Crystal & Space group & System & Theory & Electron-phonon coupling λ \\
\hline
tetragonal Ti2Nb2Zn & I4/mmm, No. 139 & spin-orbit: if heavy & linear response in r²SCAN & 0.78 \\
monoclinic Zr3TiN4 & C2/m, No. 12 & - & linear response in r²SCAN & 0.83 \\
trigonal ZrNb2C3 & P-3m1, No. 164 & - & linear response in r²SCAN & 0.85 \\
orthorhombic Ti4N3 & Cmmm, No. 65 & - & linear response in PBEsol & 0.40 \\
rhombohedral InGeTe2 & R-3m, No. 166 & - & linear response in PBEsol & 0.84 \\
tetragonal Mo4TcSiB2 & I4/mcm, No. 140 & spin-orbit: if heavy & linear response in r²SCAN & 1.07 \\
Mo2Ga2C & P63/mmc & - & linear response in r²SCAN & 0.30 \\
cubic Nb6IrAl & Pm-3, No. 200 & - & linear response in r²SCAN & 0.66 \\
rhombohedral Sc2AsS & R-3m, No. 166 & spin-orbit: if heavy & linear response in r²SCAN & 0.32 \\
fluorite-type CuAl2 & - & spin-orbit: if heavy & linear response in r²SCAN & 0.27 \\
monoclinic ScTi4N5 & C2/m, No. 12 & - & linear response in r²SCAN & 0.61 \\
monoclinic Hf5TaC6 & C2/m, No. 12 & - & linear response in r²SCAN & 0.31 \\
monoclinic TiV2C3 & C2/m, No. 12 & - & linear response in r²SCAN & 0.70 \\
hexagonal Zr7TaN8 & P63/mmc, No. 194 & - & linear response in r²SCAN & 0.57 \\
tetragonal BeAl4 & I4/m, No. 87 & spin-orbit: if heavy & linear response in r²SCAN & 0.54 \\
rhombohedral Ti4CN3 & R-3m, No. 166 & - & linear response in r²SCAN & 0.60 \\